Calculated properties

Calculations on CH2CO adsorbed on Ru(10-11) with rev-vdW-DF2 yield a d(C_ads–Ru_surf), shortest of 2.05 Å, a d(O_ads–Ru_surf), shortest of 2.10 Å, a longest C–H bond in the adsorbed species of 1.10 Å, a r(C–C) within the adsorbate of 1.42 Å and a C-O bond length of the adsorbed species of 1.37 Å.